An In atom (bonded to 6 O; 3.93 Å from the defect) at an O vacancy (charge 0; the missing O was bonded to 1 In and 3 Zn; nearest metals In at 1.5 Å, Zn at 2.0 Å, Zn at 2.1 Å, Zn at 2.2 Å and Ga at 3.9 Å) in amorphous InGaZnO4 was studied in HSE06 on r2SCAN geometries (remark: such values missed their lab check, which had only other elements; a learned potential made the glass), where its ¹¹⁵In NQCC (C_Q) equals -120 MHz.